Simulation summary

With r2SCAN+rVV10, we obtain for Ag(111) on Si-ended Ti3SiC2(0001) (312 MAX structure) a work of interfacial separation per unit area of 2.24 J/m^2, a metal–substrate work of adhesion Wa (not exceeding 2σ_metal) of 2.24 J/m^2, a wetting angle θ of 36 deg and a vertical distance across the interface of 2.16 Å.

With r2SCAN+rVV10 with HSE06 band edges, we obtain for Fm-3m BaS(100) on P6322 BaAl2O4(0001) a VBO (BaS − BaAl2O4) of 1.49 eV and a CBO (BaS − BaAl2O4) of -1.08 eV.